Simulation summary

At the rev-vdW-DF2 level, a single Ta_Si defect 4.4 Å beneath the Si-terminated t-MoSi₂(112) surface (remark: this method missed its lab check on pure metals) shows a formation energy of substitutional Ta on the Si site (referenced to the elemental solids) of 1.57 eV.
At the rev-vdW-DF2 level, the loss of one H atom from adsorbed MoH(CO)₂ to the Mo(110) surface, leaving Mo(CO)₂* and H* (remark: this method missed its lab check) shows an activation energy from the adsorbed reactant of 0.23 eV.
According to PBE0-D3(BJ), the gas-phase reaction Hf(CH2SiMe3)Cl3 → HfCl3 + CH2SiMe3 (remark: not checked against measurements) has a DH_298 (bond dissociation enthalpy) of 332.0 kJ mol⁻¹ and a reaction entropy ΔS_r (298 K, 1 bar) of 193 J/(mol K).
According to r²SCAN, wurtzite Al0.75Sc0.25N with Y on 16.7% of the cation sites (stress-free, one quasi-random Al28Sc12Y8N48 cell) (remark: not checked against measurements) has an a of 3.354 Å and a c-axis lattice parameter of 5.079 Å.
At the r2SCAN+rVV10//rev-vdW-DF2 level, the reaction RhF5* → RhF4* + F* on Si-terminated MnP-type RhSi(011) (axes b < a < c) (remark: the same calculation in rev-vdW-DF2 missed its lab check; the saddle is mainly another motion than the bond's breaking; further bonds break past the saddle) shows an activation energy from the adsorbed reactant of 0.14 eV.
At the r2SCAN on r2SCAN+rVV10 geometries level, a surface N atom (bonded to 2 Si, and to C of the adsorbate; 0.2 Å below the adsorbate-free surface's top heavy atom) beside reacted acetic acid (split into C2H3O (on N and Si) and OH (on Si)) on clean (0001) surface of β-Si₃N₄ (surface coverage 0.67 nm⁻²) (remark: the surface is metastable, as it has a lower form; other products may be lower) shows a ground-state partial charge on N from Bader analysis of -1.86 e and a Q_Bader of N (final state, incl. core-hole charge) of -1.50 e.
According to HSE06 ΔSCF on r2SCAN geometries, a S_Ge-V_Ge pair in germanium-I (at the measured lattice, charge -2, atom: S with 3 Ge at 2.41 to 2.42 Å, part of the defect) (remark: such values missed their lab check, which had only other elements; one k-point can split like atoms by about 0.3 eV) has a ΔE_B(S 2p) relative to S_Ge (q = 0) of 0.03 eV.
According to PBEsol with a finer k-mesh on r2SCAN+rVV10 geometries, a shorted HfO₂-based FeCAP (Pca21 phase, (001) orientation) with NiSi₂(001) electrodes terminated by silicon (8-cation-layer film, CaF2-type NiSi₂ electrodes strained to the film's lattice, monodomain, sharp interfaces, polarization referenced to the cubic fluorite phase) (remark: the same calculation in HSE06 missed its lab check; the electrode is strained by up to 6.7%; an electrode reconstructed) has an n-type SBH (polarization away from the interface) of 1.52 eV, a φ_Bn at the interface where P points from the film into the electrode of 1.30 eV, a p-type Schottky barrier with polarisation pointing away from the interface of 2.83 eV and a hole Schottky barrier height with polarization pointing toward the interface of 3.06 eV.
At the ωB97M-V//ωB97X-D3(BJ) level, the gas-phase dissociative ionization e⁻ + TaF5(py) → TaF4(py)⁺ + F + 2 e⁻ (py: pyridine) (remark: not checked against measurements) shows a thermodynamic threshold energy at 0 K of 12.34 eV.
According to optB88-vdW//rev-vdW-DF2, *IrCl₂ → *IrCl + *Cl on the Al/Ir-terminated IrAl(110) facet (remark: this method puts whole depositions too far uphill) has a surface reaction energy ΔE, each adsorbate in its own cell of -0.04 eV.
According to RPBE, a rhodium adatom on tungsten (110) (remark: the same calculation in r2SCAN+rVV10 missed its lab check on metal adatoms) has an E_ads (vs. isolated atom, negative = bound) of -5.835 eV.
At the transition-state theory on ωB97M-V//r2SCAN+rVV10 level, the reaction C3H7Cl2Si* + H2O → C3H8Cl2OSi + H* at a full inhibitor layer of trichloro(propyl)silane (bound by Si(nPr)Cl3 + H* → SiC3H7Cl2* + HCl; 2.5 per nm²) on amorphous HfO2 with 6.7 OH per nm² (1.19 nm² cell, gas at 10 Pa) (remark: r2SCAN+rVV10 missed its lab check on layers' densities and losses; a higher saddle may lie on the way; a lower path may exist; one patch of a glass that a learned potential made; other bonds change too; the loss may only thin the layer; with estimated vibrations) shows a log10(net TOF / s⁻¹) at 150 °C, without competing reactions of -10.8, a log10(net TOF / s⁻¹) at 250 °C, without competing reactions of -8.7, a log10(net TOF / s⁻¹) at 350 °C, without competing reactions of -7.3 and a log10(net TOF / s⁻¹) at 450 °C, without competing reactions of -6.2.
According to HSE06, wurtzite AlN with Y on 8.33% of the cation sites, with the dopants filling whole columns along c (stress-free, Al44Y4N48 cell, single domain) (remark: not checked against measurements) has an elastic modulus C11 of 361 GPa, an elastic modulus C12 of 142 GPa, an elastic modulus C13 of 111 GPa, an elastic modulus C33 of 351 GPa and an elastic modulus C44 of 109 GPa.
At the HSE06 level, Au2Be [I4/mmm] (r2SCAN structure) shows a ballistic conductance per unit area across the (001) plane of 0.841 ×10¹⁵ S/m², a ballistic conductance per unit area across the (100) plane of 0.876 ×10¹⁵ S/m², a ballistic conductance per unit area across the (110) plane of 0.849 ×10¹⁵ S/m², a ballistic conductance per unit area across the (101) plane of 0.866 ×10¹⁵ S/m² and a ballistic conductance per unit area across the (111) plane of 0.865 ×10¹⁵ S/m².
According to ωB97X-D3(BJ), gaseous TeO2(OH)2 (name: dihydroxodioxotellurium) has a minimum Te–O distance between central atom and ligand of 1.764 Å, a longest center-to-ligand Te–O distance of 1.892 Å, an O-Te-O bond angle (min.) of 99 degrees and a maximum bond angle θ(O-Te-O) of 128 degrees.
According to ωB97M(2)//PBE0-D3(BJ), the gas-phase reaction PbI3 → PbI2 + I has a DH_298 (bond dissociation enthalpy) of 52.0 kJ mol⁻¹.